Simulation summary

diamond-cubic germanium in Fd-3m, No. 227, interstitial O atom adjacent to substitutional S (O_i–S_Ge), at the measured lattice, charge +2, atom: Ge with 1 O at 1.76 Å, 2 Ge at 2.44 Å and 1 S at 2.45 Å, 1.8 Å from the defect / DFT (r2SCAN) / QTAIM atomic charge of Ge in the ground state 0.82 e / change in Ge Bader charge relative to the perfect crystal 0.82 e